{"formula": "intermetallic BaCu2Al", "sg": "R-3m", "case": "uniaxial strain ε = +0.75% along [0001]", "xc": "HSE", "near-Fermi-level density of states (DOS, window half-width ≈ 0.2 eV) [states/eV per atom]": 0.446, "average Fermi velocity [10⁵ m/s]": 6.620, "E_strained − E_unstrained [meV per atom]": 0.290, "σ (uniaxial, tension positive) [GPa]": 0.629}
{"formula": "BaSr3Si8", "sg": "R32", "xc": "PET-OMAD-S (machine-learned potential)", "volume [Å^3/atom]": 23.3}